Computed values

InGaAlSb3 (P3m1) by mBJ => hole mass (harmonic mean over directions) 0.127 m_e
InCuNi2 (P4/mmm, No. 123) by HSE12s => calculated band gap 0.00 eV
Mg2Te3O (P21, No. 4) by LDA => energy of formation -1.07 eV per atom
CaSiSeO6 (P312, No. 149), lattice parameters set to CaGeSeO6 values by HISS+SOC => lowest optical phonon at the zone centre (negative if imaginary) 181.7 cm⁻¹